Formula, System, Method, Remark, Indium 3d core-level binding energy minus its mean value in the film without defects [eV]
low-density amorphous InGaZnO4 (5.53 g/cm³), "In atom (neighbours O at 2.07, 2.07, 2.11, 2.28, 2.39 and 2.48 Å; nearest metal Zn at 3.10 Å), defect-free, quenched sample 8", HSE06 ΔSCF on r²SCAN geometries, not checked against measurements; a learned potential made the glass, -0.19